Computed values

crystal	space group	case	method	remark	result
monoclinic ZnCdW2O8	No. 3	under uniaxial strain of -0.8% in the [100] direction	PBE	doubtful	hole effective mass mh* harmonically averaged over directions 1.219 mₑ
Pb2Si4CGe5	P3m1	-	revPBE	-	DOS within ~0.4 eV of EF 0.366 states/eV per atom
trigonal MgHgO2	No. 156	-	MACE-MPA-0 (machine-learned potential)	without LO-TO splitting	highest-frequency Γ mode without LO–TO splitting 536 cm^-1
TaNbV2N4	Pmm2	+2% biaxial strain in the (001) plane	PET-OMat-S (machine-learned potential)	-	strain energy 18.00 meV per atom; avg. in-plane stress (+ = tension) 14.11 GPa
orthorhombic cesium strontium bromide	No. 62	-	RPBE	-	computed bandgap 5.05 eV
rhombohedral Cd2SeTe	No. 160	-	revPBE+D3(BJ)	-	average volume per atom 31.2 Å³/atom
Pd2GeSi	Pmn21	+0.75% biaxial strain in the (001) plane	rSCAN	-	DOS within ~0.2 eV of EF 0.232 states/eV per atom
Bi2S3	-	sheet, -2% biaxial strain in its plane	PBEsol	-	electron affinity (EA) 5.07 eV